First-principles data

Br1 Cl3 Cs2 I2 Sn1 (space group Fmm2) by GGA-PBEsol -> highest Γ-point phonon frequency of the simulation cell 273.4 cm-1, alloy formation enthalpy from the I4/mmm parent compounds Cs2SnBr4I2 and Cs2SnCl4I2 1.784 meV/atom